Q: What does DFT-LDA give for ScBSe$_{3}$ (I$\bar{4}$m2, no. 119)?
A: The c$_{33}$ is 171.7 GPa, the c$_{44}$ is 28.30 GPa, the Poisson's ratio (Hill) is 0.287, the longitudinal wave speed c$_{L}$ in a polycrystal is 5.478 km/s, the aggregate shear-wave velocity V$_{S}$ is 2.992 km/s and the Debye temperature Θ$_{D}$ from the average sound velocity is 369.4 K.

Task: estimate the DFT (PBEsol) result for PtPdSi (P$\bar{6}$2m, no. 189).
Answer: c$_{33}$ 239.7 GPa and c$_{44}$ 103.1 GPa